{"formula": "Cd3CoSSe3", "sg": "No. 38", "xc": "PET-OMat-S (machine-learned potential)", "heat of formation [eV atom⁻¹]": -0.42}
{"formula": "NbWAl6", "sg": "P4/mmm", "xc": "PET-OMAD-S (machine-learned potential)", "heat of formation [eV atom⁻¹]": -0.28}
{"formula": "AlNbO6Pb2", "sg": "No. 123", "case": "neutral vacancy on the oxygen sublattice (next to 1 Al and 1 Nb), 30-atom cell, from the pure elements", "xc": "DFT (PBEsol)", "E_f [eV]": 5.20}
{"formula": "Ba2TiO4", "sg": "I4/mmm", "case": "(001) surface, 13.5 Å film", "xc": "DFT (PBEsol)", "electron affinity [eV]": 1.47}
{"formula": "GeSi5", "sg": "No. 8", "case": "neutral interstitial oxygen, 36-atom cell, Ge-rich", "xc": "DFT (PBEsol)", "E_f [eV]": -3.18}
{"formula": "Ge3N8Si2Sn", "sg": "No. 6", "case": "neutral vacancy on the nitrogen sublattice (site 8 of 8), 28-atom cell", "xc": "DFT (r2SCAN)", "remark": "doubtful", "total spin magnetic moment of the cell [Bohr magnetons]": 0.417, "maximum site-projected spin moment [Bohr magnetons]": 0.027}
{"formula": "AlCu", "case": "thin film exposing the (11-20) face, about 8 Å thick ({110} on the underlying cubic axes), with Rh for the outermost Cu", "xc": "DFT (PBEsol)", "average nearest-neighbor distance ⟨dNN⟩ [Å]": 2.520, "z_max − z_min of the atomic positions [Å]": 7.036, "separation between a replacement atom and the closest atom in the rest of the thin film [Å]": 2.433}
{"formula": "GaIn5Pt3", "sg": "No. 119", "case": "(100)-oriented surface, 6.8 Å film", "xc": "DFT (PBE)", "surface energy per unit area [J m⁻²]": 0.77}
{"formula": "rock-salt BiY", "sg": "No. 225", "case": "(110)-oriented surface, 11.0 Å film", "xc": "WC", "average DOS within approximately ±0.2 eV of the Fermi level [states/eV per atom]": 0.332}
{"formula": "KPPb", "sg": "No. 74", "xc": "DFT (PBE)", "remark": "doubtful", "average DOS within approximately ±0.4 eV of the Fermi level [states/eV per atom]": 0.286}
{"formula": "B27 SiTi", "case": "(100)-oriented surface, 6.5 Å film", "xc": "DFT (PBEsol)", "E_vac − EF [eV]": 3.04}
{"formula": "Ta2Co", "sg": "I4/mcm", "case": "Fe substituting for Co, under -1% of biaxial strain in the (001) plane, 12.5% Fe", "xc": "optB88-vdW", "average DOS within approximately ±0.4 eV of the Fermi level [states/eV per atom]": 0.937}
{"formula": "ordered In0.75Ga0.25N", "sg": "No. 156", "case": "neutral vacancy on the nitrogen sublattice (site 3 of 4), 32-atom cell, from the pure elements", "xc": "DFT (PBEsol)", "E_f [eV]": 2.21}
{"formula": "M'-O4TaY", "sg": "No. 13", "case": "(010)-oriented surface, 16.6 Å film", "xc": "SevenNet-l3i5+D3(BJ) (machine-learned potential)", "surface energy per unit area [J m⁻²]": 0.92}
{"formula": "Al4TeSeO2", "case": "sheet", "xc": "DFT (r2SCAN)", "ω_max(Γ) of the simulation cell [cm⁻¹]": 617.9}
{"formula": "rock-salt NTi", "case": "(001)-oriented surface, 10.6 Å film", "xc": "PW91", "remark": "doubtful: it includes the strain energy of another functional's geometry", "surface energy per unit area [J m⁻²]": 1.25}
{"formula": "Ge2MgO6Zn", "sg": "No. 146", "case": "gold on the zinc site, 1 in 4", "xc": "WC", "total spin magnetic moment of the cell [Bohr magnetons]": 1, "maximum site-projected spin moment [Bohr magnetons]": 0.477}
{"formula": "ordered SnS0.5Se1.5", "sg": "No. 12", "case": "2D sheet, 1 layer", "xc": "PBE+D3(BJ)", "electron affinity [eV]": 5.20}
{"formula": "Al2As4Ga3InP2", "sg": "No. 1", "xc": "DFT (PBEsol)", "unit-cell edge length a [Å]": 6.927, "b-axis lattice constant [Å]": 8.013, "lattice parameter c [Å]": 10.59}
{"formula": "CdMnO7V2", "sg": "No. 5", "xc": "PBEsol+U", "remark": "not the ground state", "maximum site-projected spin moment [Bohr magnetons]": 4.262}
{"formula": "AlAs3In2", "sg": "No. 119", "case": "neutral arsenic-on-aluminum antisite, 30-atom cell, from the pure elements", "xc": "WC", "remark": "doubtful: it includes the strain energy of another functional's geometry", "E_f [eV]": 2.06}
{"formula": "TaNbTe8", "sg": "P422", "case": "(100) surface, 13.0 Å film", "xc": "DFT (PBEsol)", "E_vac − EF [eV]": 4.77}
{"formula": "Ge2NiZr", "sg": "No. 31", "xc": "DFT (PBE)", "mean atomic volume [Å³ per atom]": 16.5}
{"formula": "As2BeSn", "sg": "No. 160", "case": "(11-20)-oriented surface, 8.0 Å film", "xc": "DFT-LDA", "electron affinity [eV]": 4.79}